First-principles data

Within HSE06 hybrid DFT, silver vanadium oxide (AgVO$_3$) [C2/c] is found to have a theoretical bandgap of 1.90 eV.